Calculated properties

gallium monophosphide (GaP), Ga-vacancy-assisted migration of Ga-site Hf, path: the lowest for long-range travel, charge -2
functional: DFT (r2SCAN)
remark: a rival form or path lies close; not checked against measurements
ΔV_m (> 0 if the migration barrier rises under compression): 6.3 Å^3
minimum ∂E_m/∂ε_biax over orientations, (001) plane, tensile strain positive: -95 meV/%
dE_m/dε for in-plane biaxial strain, (001) plane (ε > 0 in tension, max. over orientations): 24 meV/%
(∂E_m/∂ε)_min over orientations, uniaxial stress along [110], tension positive: -58 meV/%
max. dE_m/dε over orientations (uniaxial stress ∥ [110], tensile ε > 0): 41 meV/%

α-aluminum(III) oxide, Pt interstitial migration, path: the lowest for long-range travel, charge +2
functional: hybrid DFT (HSE06)
remark: a change of spin could lower the barrier; a rival form or path lies close; not checked against measurements
ΔV_m (> 0 if the migration barrier rises under compression): 6.5 Å^3

C-type yttrium sesquioxide, Y-vacancy-assisted migration of Y-site Ga, path: the lowest for long-range travel, charge -3
functional: hybrid DFT (HSE06)
remark: a rival form or path lies close; not checked against measurements
ΔV_m (> 0 if the migration barrier rises under compression): 9.5 Å^3
minimum ∂E_m/∂ε_biax over orientations, (001) plane, tensile strain positive: -158 meV/%
dE_m/dε for in-plane biaxial strain, (001) plane (ε > 0 in tension, max. over orientations): 45 meV/%
(∂E_m/∂ε)_min over orientations, uniaxial stress along [110], tension positive: -89 meV/%
max. dE_m/dε over orientations (uniaxial stress ∥ [110], tensile ε > 0): 125 meV/%